r2SCAN+rVV10 predicts that the Ru/o-Hf₀.₅Zr₀.₅O₂/Ru stack in short circuit ((111)-oriented Pca2_1 film, (0001)-oriented metal) (6 cation planes thick, ordered alloy, hcp Ru strained to fit the film, abrupt single-domain model, polarization counted from cubic fluorite, with Mo in place of all the outermost cations and 1 O added for each outermost cation at its top interface, polarized toward the top interface, at the interface that the polarization points away from) (remark: not checked against measurements; the film became distorted at an interface) has an areal density of contacts from the film's Hf to the electrode's Ru of 15.5 per nm², a shortest length of contacts from the film's Hf to the electrode's Ru of 3.01 Å and a mean length of contacts from the film's Hf to the electrode's Ru of 3.43 Å.
r2SCAN+rVV10 predicts that a shorted FeCAP made of (001)-oriented Pca21 Hf₀.₅Zr₀.₅O₂ and (111)-oriented, titanium-terminated TiN electrodes (8 cation planes thick, ordered alloy, rock-salt TiN strained to fit the film, abrupt single-domain model, polarization counted from cubic fluorite, with Ru in place of the metal of the electrode's first plane at its top interface, polarized toward the top interface, at the interface that the polarization points toward) (remark: not checked against measurements; the film reconstructed here) has an areal density of contacts from the film's Hf to the electrode's Ru of 11.4 per nm², a shortest length of contacts from the film's Hf to the electrode's Ru of 2.78 Å and a mean length of contacts from the film's Hf to the electrode's Ru of 3.15 Å.